Computed values

crystal & symmetry & system & theory & result \\
\hline
Zr3PdNiCuAl3 & P-6 & +0.75% biaxial strain in the (11-20) plane & DFT-r2SCAN & D(E) averaged from about 0.2 eV below to about 0.2 eV above E_F 0.547 states/eV per atom; E_strain 1.294 meV/atom; average in-plane stress (tensile positive) 1.582 GPa \\
TaSi3C4 & Amm2 & at 6 GPa & BEEF-vdW & D(E) averaged from about 0.2 eV below to about 0.2 eV above E_F 0.257 states/eV per atom \\
Ca2Al3Ga5 intermetallic & P2, monoclinic & - & DFT (LDA) & D(E) averaged from about 0.2 eV below to about 0.2 eV above E_F 0.216 states/eV per atom \\
TaMoCo6 & P-6m2 & - & DFT-r2SCAN & D(E) averaged from about 0.2 eV below to about 0.2 eV above E_F 0.935 states/eV per atom \\